Computed values

* VPd3Cu2 (P4/mmm): HISS+SOC N(E) within ~0.2 eV of E_F 0.390 states/eV per atom